Calculated properties

- K₄Ta₄Si₃O₁₈ (P-43m, No. 215): HSE06 hybrid DFT calculated least direct gap 5.48 eV, calculated band gap with spin-orbit coupling 5.27 eV
- gallium niobium chloride (GaNbCl₆) (R-3, No. 148): r2SCAN+D4 magnetic moment 0.00 μB per atom
- 2H-copper scandium oxide (P6₃/mmc, No. 194): r2SCAN meta-GGA electronic permittivity 5.50, lowest optical vibration at Γ 52 cm⁻¹, highest vibration at Γ, with the longitudinal shift 747 cm⁻¹, mean frequency of the polar vibrations 310 cm⁻¹
- barium metaniobate (BaNb₂O₆) (P4, No. 75): r2SCAN, of the electrons alone, at long wavelengths refractive index 2.242, birefringence 0.091